Calculated properties

* Au2 P1 Pb1 Sb1 [Amm2, no. 38]: DFT (PBEsol) density of states N(E) averaged over approximately EF ± 0.4 eV 0.360 states/eV per atom
* LaAgSb2 [P4/nmm], neutral Ag vacancy, 32-atom cell: DFT (PBEsol) (remark: doubtful) density of states N(E) averaged over approximately EF ± 0.4 eV 0.346 states/eV per atom
* cubic perovskite BaMoO3 [Pm-3m, no. 221]: DFT (PBEsol) density of states N(E) averaged over approximately EF ± 0.4 eV 0.365 states/eV per atom
* ZrSi2 [Cmcm], neutral Zr vacancy, 30-atom cell: DFT (r2SCAN) density of states N(E) averaged over approximately EF ± 0.4 eV 0.228 states/eV per atom
* NbMoN2 (niobium molybdenum nitride) [P-6m2, no. 187]: DFT (PBEsol) density of states N(E) averaged over approximately EF ± 0.4 eV 0.413 states/eV per atom
* Ti2CoPtSi2 (titanium cobalt platinum silicide) [P2_1/m, no. 11]: DFT (PBE) density of states N(E) averaged over approximately EF ± 0.4 eV 0.651 states/eV per atom
* Nb2 S3 Te1 [Pmn2_1, no. 31]: DFT (LDA) density of states N(E) averaged over approximately EF ± 0.4 eV 0.666 states/eV per atom
* SnGe5 (tin germanide) [P3m1, no. 156], Mn_Sn center, 1 of 4 replaced: DFT (LDA) (remark: doubtful) density of states N(E) averaged over approximately EF ± 0.4 eV 0.207 states/eV per atom, spin polarization around the Fermi energy 8.38 %